Task: estimate the r2SCAN result for the (110) surface plane of ZnAs2 (zinc arsenide) [No. 14] (terminated by 2 Zn, with As beneath, from the bulk band edges).
Answer: ionization energy 4.50 eV

Task: estimate the r2SCAN result for the (201) surface of Sr6Sc2Al4O15 [C2] (ending in half a plane of SrO over SrAlO, from the bulk band edges).
Answer: ionization energy 5.12 eV